{"formula": "anticotunnite cesium selenide", "case": "(001) surface plane, d_slab = 5.3 Å", "xc": "r²SCAN", "mean nearest-neighbour distance [Å]": 3.455, "separation of the film's two opposite outermost atomic planes [Å]": 3.243, "shortest interatomic distance [Å]": 3.455}
{"formula": "orthorhombic MoO2S2W", "sg": "Cmmm, no. 65", "xc": "PBEsol", "N(E) within ~0.4 eV of E_F [states/eV per atom]": 0.464}
{"formula": "orthorhombic cesium strontium chloride (CsSrCl3)", "sg": "Cmcm, no. 63", "xc": "PBEsol", "unit cell dimension a [Å]": 4.302, "unit cell dimension b [Å]": 14.36, "c-axis length [Å]": 10.75, "crystal density [g/cm^3]": 3.270, "mean nearest-neighbour distance [Å]": 2.969, "shortest interatomic distance [Å]": 2.834}
{"formula": "Ge5S2Te3", "sg": "Cm", "case": "Al substituting for Ge (site 5 of 5), 6.67% Al", "xc": "PBE", "calculated largest eigenvalue gap in the neighborhood of the Fermi level [eV]": 0.337, "calculated energy of the lowest unoccupied state relative to the highest occupied state [eV]": 0.000}
{"formula": "CaC2-type barium peroxide", "case": "O-site F, 10% F substitution", "xc": "PBEsol", "unit cell dimension a [Å]": 3.767, "mean distance between the dopant and the closest atom [Å]": 2.179, "atomic volume change ΔΩ/Ω_0 [%]": 2.207}
{"formula": "hexagonal lithium arsenide (Li3As)", "sg": "P6/mmm, no. 191", "case": "neutral vacant Li site (6-fold site), 32 atoms per supercell", "xc": "PBE0", "remark": "doubtful", "net spin magnetization integrated over the cell [μ_B]": 0.000, "largest atomic spin magnetic moment [μ_B]": 0.000}
{"formula": "B2 MgTl", "case": "neutral C in an interstitial position, thallium-rich, 32 atoms/cell", "xc": "PBEsol", "defect formation enthalpy ΔH_f [eV]": 2.77}
{"formula": "tetragonal CaSr", "sg": "P4/mmm, no. 123", "case": "(110) surface plane, d_slab = 14.4 Å", "xc": "PBEsol", "calculated energy gap [eV]": 0.00}
{"formula": "TaS2", "case": "sheet", "xc": "PBEsol", "remark": "doubtful", "N(E) within ~0.4 eV of E_F [states/eV per atom]": 0.598}
{"formula": "monoclinic Al6As2P3Sb", "sg": "C2, no. 5", "case": "(100) surface plane, d_slab = 18.0 Å", "xc": "SevenNet-0 (machine-learned potential)", "E_surf [J m⁻²]": 0.71}
{"formula": "trigonal NiRu2", "sg": "P-3m1, no. 164", "xc": "MACE-MPA-0 (machine-learned potential)", "c44 [GPa]": 100.9, "VRH Poisson's ratio": 0.272, "longitudinal wave velocity of the polycrystalline aggregate [km s⁻¹]": 6.212, "transverse elastic wave velocity in the polycrystal [km s⁻¹]": 3.479, "elastic Debye temperature θ_D [K]": 488.3}
{"formula": "orthorhombic tantalum pentoxide (Ta2O5)", "sg": "Cmmm, no. 65", "case": "(010) surface plane, d_slab = 13.0 Å", "xc": "PBEsol", "IP [eV]": 5.63}
{"formula": "Ti4Al2CN", "sg": "P-3m1", "xc": "PBE", "N(E) within ~0.2 eV of E_F [states/eV per atom]": 0.455}
{"formula": "monoclinic CoMo2S4", "sg": "C2/m, no. 12", "case": "(110) surface plane, d_slab = 9.2 Å", "xc": "BLYP", "work function [eV]": 4.64}
{"formula": "hexagonal niobium disilicide", "case": "(0001) surface plane, d_slab = 4.4 Å", "xc": "PBE", "N(E) within ~0.2 eV of E_F [states/eV per atom]": 0.551}
{"formula": "nickel gallium sulfide (NiGa2S4)", "case": "Ga-site Mn in a sheet, 1 in every 8 substituted", "xc": "r²SCAN", "remark": "not the ground state; doubtful", "work function [eV]": 5.80}
{"formula": "hexagonal C2HfSi", "sg": "P6_3mc, no. 186", "case": "neutral vacant Hf site, 32-site supercell, all Δμ = 0 relative to the elemental phases", "xc": "r²SCAN", "remark": "doubtful: it includes the strain energy of another functional's geometry", "defect formation enthalpy ΔH_f [eV]": 8.01}
{"formula": "Lu2AlGaB8", "sg": "Amm2", "case": "neutral Ga-on-Lu antisite, 24-atom cell", "xc": "r²SCAN", "average outward displacement of the defect's nearest neighbors [Å]": 0.005, "greatest distance moved by any host atom [Å]": 0.156}
{"formula": "rhombohedral Al2SSe", "sg": "R3m, no. 160", "case": "Al-site Pb (next to 1 Al and 3 Se), 1 in every 14 substituted", "xc": "r²SCAN", "remark": "doubtful: it includes the strain energy of another functional's geometry", "ΔE_sub [eV]": 2.51}
{"formula": "tetragonal AlN2Ni6Tl", "sg": "P4/mmm, no. 123", "case": "Ni-site Zn (12-fold site), 16.7% Zn substitution", "xc": "PBEsol", "N(E) within ~0.4 eV of E_F [states/eV per atom]": 0.594}
{"formula": "orthorhombic HfN2TiZr2", "sg": "Amm2, no. 38", "case": "(010) surface plane, d_slab = 11.4 Å", "xc": "PBEsol", "E_surf [J m⁻²]": 2.44}
{"formula": "Cs4Si2As3P", "sg": "Cm", "xc": "PBEsol", "electron effective mass m* [m₀]": 0.56}
{"formula": "triclinic As3B2In4P3", "sg": "P1, no. 1", "xc": "PBEsol", "remark": "doubtful: the gap is so narrow that the bands may be crossed or inverted", "calculated energy gap [eV]": 0.14}
{"formula": "Ti3TaNb2C6", "sg": "P2/m", "xc": "AM05", "remark": "doubtful: it includes the strain energy of another functional's geometry", "formation energy per atom [eV per atom]": -0.79}